First-principles data

rev-vdW-DF2 predicts that an ordered monolayer of the phosphonic acid C11H23O3P (R-PO(OH)2 → RPO3H* + H*, R = undec-10-enyl, H* on a surface anion) on pristine m-WO3(001) (coverage 3.69 molecules nm⁻², 2 per surface cell) (remark: this kind of calculation missed its lab check; such tilts were far too large; protons moved, so the layer isn't quite the equation's product) has an average tail tilt angle from the surface normal of 48.5 deg.